We ran r2SCAN+rVV10 on the reaction TaCl5 → TaCl4* + Cl* at a full inhibitor layer of aniline (bound by aniline → C6H6N* + ½ H2; 2.6 per nm²), less one molecule per cell, on bare (110) face of molybdenum (1.54 nm² supercell) and found that its reacting Ta–Cl bond distance at the saddle point is 3.76 angstrom, its reacting Ta–Mo bond distance at the saddle point is 3.46 angstrom and its reacting Cl–Mo bond distance at the saddle point is 2.52 angstrom.